Simulation summary

## single oxygen vacancy near the interface between (100)-oriented orthorhombic HfO2 and the amorphous SiO2 beneath it, 5.8 Å into the orthorhombic HfO2 from interface 1, total charge +1, reaction: H in the O vacancy → the vacancy + H on a nearby anion
r²SCAN + harmonic transition-state theory results
remark: one path at one site in one model; only H's modes are counted, with one too many at the saddle; no tunnelling; not checked against measurements
kH/kD for the forward reaction at 125 °C: 0.7
kH/kD for the forward reaction at 400 °C: 0.8

## rhombohedral ZnInGaO4 [R3m, No. 160], Ir replacing Zn, ordered model, charge +3, no free-carrier scattering, 1e20 defects/cm³
PBEsol (partly with r²SCAN force constants) + T-matrix and Boltzmann transport results
remark: the same calculation in r2SCAN missed its lab check on dopants that give free carriers; the defect's scattering is probably a little low; the real, disordered material conducts heat much less well
mean phonon-defect scattering rate τ⁻¹ at 0.5 THz from the force-constant perturbation VK alone: 0.045 ns⁻¹
mean phonon-defect scattering rate τ⁻¹ at 1 THz from the force-constant perturbation VK alone: 1.0 ns⁻¹
mean phonon-defect scattering rate τ⁻¹ at 1.5 THz from the force-constant perturbation VK alone: 8.3 ns⁻¹
mean phonon-defect scattering rate τ⁻¹ at 2 THz from the force-constant perturbation VK alone: 56 ns⁻¹
mean phonon-defect scattering rate τ⁻¹ at 3 THz from the force-constant perturbation VK alone: 100 ns⁻¹
mean phonon-defect scattering rate τ⁻¹ at 4 THz from the force-constant perturbation VK alone: 110 ns⁻¹

## monoclinic HfO2 [P21/c], F on O's site next to S on O's site, charge 0, spin 1/2, on the O site with 3 Hf at a mean 2.08 Å and the O site with 3 Hf at a mean 2.08 Å, about C1 symmetry, nucleus: F with 3 Hf at 2.14 to 2.30 Å, part of the defect, 2.3 Å from the atom with the most spin
r²SCAN on HSE06 geometries results
remark: this charge is never the stable one; in a test radical the isotropic part was over 25% off the all-electron value
Fermi contact hyperfine constant for ¹⁹F: 82.5 MHz
anisotropic ¹⁹F hyperfine constant b (A∥ = a + 2b): 14.4 MHz

## zinc-blende GaP, pair made of O replacing P and a Ga vacancy, charge 0, spin 1, about C3v symmetry, nucleus: P with 4 Ga at 2.36 to 2.39 Å, 3.93 Å from the atom with the most spin, mean of 6 alike
DFT-HSE06 results
remark: the isotropic part lacks core polarization
A_iso(³¹P): 13.7 MHz
dipolar ³¹P hyperfine coupling T (A∥ = A_iso + 2T): 7.87 MHz

## rutile GeO2 (P42/mnm) doped with Mo on 4.17% of the Ge sites (1.5×10²¹ cm⁻³), periodic array of neutral dopants, at the undoped r2SCAN lattice, no spin-orbit coupling
LAK on r²SCAN geometries results
remark: not checked against measurements
Mo-projected weight of the conduction-band edge: 0.6 %
energy of the minority-spin conduction band edge relative to the majority-spin edge: 0.015 eV

## amorphous In-Ga oxide (In:Ga = 1:2), Ga atom (bonded to 4 O at 1.80 to 1.89 Å), defect-free, quenched sample 4
r²SCAN with semicore states results
remark: such values missed their lab check; a learned potential made the glass; the sign means little, as η is near 1
⁷¹Ga quadrupolar coupling constant C_Q: 20.9 MHz

## Al(100) surface carrying 6.3 adsorbed iodine atoms per nm², with no termination before adsorption, 1.27 nm² cell
r²SCAN+rVV10 results
remark: a rebuilt layer, which a real surface needn't reach
avg. Bader partial charge, added I on 2 Al: -0.71 e
average I–Al distance for added I with 2 bonded Al neighbours: 2.778 Å

## a free-standing (101) film of 5 cation layers cut from tetragonal (P42/nmc) Hf0.5Zr0.5O2, indexed on a 3.6 × 3.6 × 5.2 Å cell, Hf and Zr in alternate planes, with 5 H2O taken up on each face per 45 Å² cell
r²SCAN on r²SCAN+rVV10 geometries results
remark: the same calculation in r2SCAN+rVV10 missed its lab check; the bare film is only metastable; it may have no barrier to the lower form; only metastable
reaction energy per H2O taken up by the bare film (negative if exothermic): -1.034 eV

## (101) face of α-cristobalite (SiO2) bearing 4.9 single silanols (≡Si–OH) per square nanometre, reaction Zn-O-H* + SiH(NMe2)3 → Zn-O-SiH(NMe2)2* + HNMe2 (next cycle's ligand exchange; following O-H* + ZnMe2 → O-ZnMe* + CH4 and then O-ZnMe* + H2O → O-Zn(OH)* + CH4; the grafted Zn is bonded to one O and one OH of the surface), 1.63 nm² cell
r²SCAN+rVV10 results
remark: not checked against measurements; includes a rearrangement of the surface; other bonds change too; the reference surface relaxed to a lower form
binding energy of the reactant to the surface (negative if bound): -1.07 eV

## SiH3SiH2 on CH3-covered, Si-terminated NbSi2(10-12) (CH3 coverage 7.8 nm⁻²), 1.53 nm² cell
optB88-vdW//rev-vdW-DF2 results
remark: the same calculation in rev-vdW-DF2 missed its lab check on clean surfaces; the surface itself rearranges; the layer rearranges into a higher form than its reference, and a lower one may exist; may include a further rebuilding of the surface
E_f (vs. SiH4(g), H2(g)): -0.24 eV

## hexagonal BN, pair made of B on the N site and B on the N site, at the measured lattice, charge 0
DFT-r2SCAN results
remark: such values missed their lab check
initial-state chemical shift of the nitrogen 1s binding energy for one atom 2.4 Å from the centre of the defect, referenced to the perfect lattice: -0.76 eV
initial-state chemical shift of the nitrogen 1s binding energy for one atom 2.6 Å from the centre of the defect, referenced to the perfect lattice: -0.15 eV
mean initial-state N 1s binding energy shift of 2 atoms at 3.3 Å from the defect centre, relative to the pristine crystal: -0.04 eV
mean initial-state N 1s binding energy shift of 2 atoms at 3.4 Å from the defect centre, relative to the pristine crystal: 0.20 eV
mean initial-state N 1s binding energy shift of 2 atoms at 3.6 Å from the defect centre, relative to the pristine crystal: 0.39 eV

## fluorinated α-Al2O3(0001), with 15.3 F per nm², ligand transfer F* + SiFCl3 → Cl* + SiF2Cl2, which hands Cl to a top Al atom (originally bonded to 3 O and 3 F), 1.37 nm² cell
HSE06-D3(BJ)//r²SCAN+rVV10 results
remark: not checked against measurements
adsorption energy E_ads prior to reaction, with negative values for exothermic adsorption: -0.39 eV
overall reaction energy for the lowest-energy surface structure found, separated reactants to separated products: 0.49 eV

## triclinic Ge4SeS3 [P-1, No. 2], interstitial Li atom, an ordered alloy
r²SCAN+rVV10 results
d_min(Li–S), q = +1: 2.32 Å

## Pca2₁ ZrO2 with 6.25% Sc on cation sites and 3.12% Cl on anion sites, stress-free, one quasi-random Zr30Sc2O62Cl2 cell, single domain, axis 1 the long one and 3 along the polarization as counted from fluorite
DFT (LDA) results
remark: not checked against measurements
elastic modulus C11: 386 GPa
elastic modulus C22: 369 GPa
elastic modulus C33: 344 GPa
elastic modulus C23: 123 GPa
elastic modulus C13: 115 GPa
elastic modulus C12: 159 GPa

## cubic TiN [Fm-3m, No. 225], open step along [11-2] on the Ti-terminated (111) surface, unreconstructed, one layer high, from the vicinal (153) surface with terraces 4.5 Å wide, lowest-energy edge termination in PBEsol at midway chemical potentials, whose least coordinated atom is Ti with 3 neighbours, with 1 more N atom per period than the crystal and its terraces would have
RPBE on rescaled PBEsol geometries results
remark: such dipoles came out smaller than the few measured ones
electric dipole moment of one repeat length of step (positive for work function change ΔΦ < 0): 1.013 D

## diamond cubic Si [Fd-3m, No. 227], pair made of substitutional In and substitutional S, charge 0, spin 1/2, about C3v symmetry, nucleus: Si with 4 Si at 2.35 to 2.36 Å, 3.86 Å from the atom with the most spin, mean of 3 alike
DFT-HSE06 results
remark: probably depends on the cell's size
net spin within the atom's Voronoi cell: 0.008 electrons
s-projected spin magnetization within the atom's PAW sphere: 0.001 electrons
p-orbital spin population in the atom's PAW sphere: 0.001 electrons

## the reaction Ru(dmbd)(CO)3* → Ru(CH3C(CH)C(CH2)CH3)(CO)3* + H* on Ru(0001) precovered with 3.8 CO per nm², 1.59 nm² cell, dmbd: 2,3-dimethylbutadiene
rev-vdW-DF2 results
remark: this method missed its lab check on clean surfaces' barriers; a ligand is bound by another atom than usual; an adsorbed state may be short-lived
activation energy (Ea) relative to the adsorbed reactant state: 0.34 eV

## the reaction Ir(MeCp)(cod)* + O* → Ir(MeCp)* + cyclo[CH(O)CH2CH2CHCHCH2CH2CH]* on Ir(111) precovered with 7.4 O per nm², 1.61 nm² cell, cod: 1,5-cyclooctadiene
rev-vdW-DF2 results
remark: this method missed its lab check on clean surfaces' barriers; the clean surface's value is doubtful; DFT didn't follow the whole path; it binds differently on the clean surface; the clean surface's cell may differ in width
transition-state destabilization relative to the clean surface, both energies referenced to the gas (positive = less stable): 1.34 eV

## LaCl3(10-10) slab, top La atom (originally bonded to 8 Cl) carrying 1 N2H4, 1.96 nm² cell
r²SCAN+rVV10 results
net Bader charge on the La atom: 2.13 e
sum of the Bader charges of the ligands: 0.09 e
distance the La atom is displaced outwards: 0.15 Å
length of the shortest bond between La and a surface atom: 2.92 Å
number of surface atoms still bonded to the La atom: 8

## Au(100) surface carrying 8.9 adsorbed iodine atoms per nm², with no termination before adsorption, removal of one surface atom as AuI2(g), 1.34 nm² cell
r²SCAN+rVV10 results
remark: not checked against measurements; a rebuilt layer, which a real surface needn't reach; an upper bound
removal energy at the easiest site found, with any ligands taken from the surface: 1.68 eV

## rutile (101) TiO2/ZrO2 SL, 3 and 1 cation planes in turn, stress-free, space group P21/c, the ideal rutile cell's axes
PBEsol on r²SCAN+rVV10 geometries results
remark: not checked against measurements; the rutile cell can't hold a distortion that may lower it
average a-axis dynamical effective charge of oxygen: -2.95 e
mean Born effective charge Z*bb of O: -3.05 e
mean oxygen Born dynamical charge along c: -3.58 e

## bare Ta(110), Si atom (bonded to 3 C and Cl) of intact adsorbed SiMe3Cl, coverage 0.81 per nm²
r²SCAN on r²SCAN+rVV10 geometries results
remark: at best metastable, as a reacted form is lower
atoms-in-molecules (AIM) charge on Si in the ground state: 2.73 e

## NH3 + O → NH2 + OH reaction with all species adsorbed on Al/Ru-terminated RuAl(110)
harmonic transition-state theory on rev-vdW-DF2 results
remark: this method missed its lab check on barriers; the barrier may be too low, as DFT didn't follow the whole path
log10 of the forward rate constant in site⁻¹ s⁻¹ at 200 °C and unit coverages: 1.0
log10 of the forward rate constant in site⁻¹ s⁻¹ at 300 °C and unit coverages: 2.9
log10 of the forward rate constant in site⁻¹ s⁻¹ at 400 °C and unit coverages: 4.3
log10 of the backward rate constant in site⁻¹ s⁻¹ at 300 °C and unit coverages: 6.7

## C [Fd-3m], interstitial C, net spin 1 μB at charge -1 and 0 μB at charge -2, in a metastable form at charge -1
DFT-HSE06 results
remark: such values missed their lab check
relaxation energy in charge state -1, from the equilibrium geometry of charge state -2: 0.07 eV
Huang–Rhys S of the final charge state -1 after a vertical transition at the geometry of charge state -2: 0.85
effective vibrational quantum ħΩ at charge -1 along the generalized coordinate Q between charge states -1 and -2: 88 meV
relaxation energy in charge state -2, from the equilibrium geometry of charge state -1: 0.07 eV
Huang–Rhys S of the final charge state -2 after a vertical transition at the geometry of charge state -1: 0.83
effective vibrational quantum ħΩ at charge -2 along the generalized coordinate Q between charge states -1 and -2: 88 meV

## gas-phase insertion SiH(N(CH3)2)3 + SiF2 → CH3N(CH3)Si(N(CH3)2)(SiHF2)N(CH3)CH3
ωB97X-D3(BJ) results
Hirshfeld charge on the less positive Si at the reaction site in the product: 0.36 e
Hirshfeld charge on the more positive Si at the reaction site in the product: 0.37 e

## amorphous indium-gallium oxide (1:1 In:Ga), O atom (bonded to 1 In and 2 Ga at 1.83 to 2.31 Å), defect-free, quenched sample 8
r²SCAN with semicore states results
remark: such values missed their lab check; a learned potential made the glass
C_Q(¹⁷O): 4.07 MHz

## clean AlN(10-10) surface, reaction SiH2Cl2(g) → SiH2Cl* + Cl* (dissociative adsorption; SiH2Cl goes to the N atom and Cl to the Al atom) at two bonded surface atoms (bare Al and bare N), 1.23 nm² cell
HSE06-D3(BJ)//r²SCAN+rVV10 results
remark: not checked against measurements; the path is probably at a poor site
product energy relative to the isolated reactants: -3.81 eV

## aqueous conversion of [Cr(C2H8N2)(OH)(H2O)3]²⁺ (octahedral, quartet, ligand bound by 2 amine N) to [Cr(C2H9N2)(OH)2(H2O)3]²⁺ (octahedral, quartet, ligand bound by 1 amine N, protonated at amine N), balanced by liquid water; ligand, in any protonation state: ethylenediamine
ωB97M-V/SMD//B3LYP-D4 with no outer waters results
remark: not checked against measurements
ΔG°(25 °C): 30.0 kJ/mol

## bare (110) face of rutile TiO2, reaction AlMe3 → AlMe2* + Me* (dissociative adsorption), 1.15 nm² cell
ωB97M-V//r²SCAN+rVV10 results
remark: not checked against measurements; other bonds change too; sensitive to the slab's thickness
reaction energy ΔE, separated reactants → product: -2.19 eV

## gaseous Co(MeCp)(chd), name: (1,3-cyclohexadiene)(methylcyclopentadienyl)cobalt
ωB97M-V without VV10//ωB97X-D3(BJ) results
molecular dipole moment: 0.59 D

## SiO2 on (110)-oriented Si, O atom (bonded to 2 Si at 1.62 to 1.66 Å with an angle of 136°; 3.8 Å from the defect's centre; 0.2 Å into the amorphous SiO2 from the interface) at interstitial H (charge -1; 1.3 Å into the amorphous SiO2 from the interface) in a stack
PBEsol ΔSCF on HSE06 geometries results
remark: atoms' shifts narrowly missed their lab check; one small model of the interface
defect-induced shift in the O 1s binding energy of the same atom: -0.19 eV
O 1s chemical shift due to initial-state effects, relative to the same atom in the defect-free system: -0.17 eV
final-state relaxation contribution to the O 1s BE shift vs. the same atom with no defect: -0.02 eV

## reaction Al(CH3CH(CH2)CH3)(hfac)* → Al(hfac)* + CH3CH(CH2)CH3* on Al/Cu-terminated θ-CuAl2(101), hfac: hexafluoroacetylacetonate
r²SCAN+rVV10//rev-vdW-DF2 results
remark: this method puts whole depositions too far uphill
reaction energy at infinite separation of the adsorbed species: 0.40 eV